DFT results

- methylated amorphous SiO2 (a model of SiOCH), with 2.8 Si-CH3 and 1.4 OH per nm², MoO2Br2 adsorbed, 1.45 nm² cell: r2SCAN+rVV10 (remark: one patch of a glass that a learned potential made; the slab may have a lower form) supercell dipole moment change due to adsorption, positive when the positive end points to the vacuum -0.03 e Å, ZPE correction to the adsorption energy 0.03 eV, entropy of adsorption in the harmonic approximation at 250 °C and 1 bar -183 J/(mol K)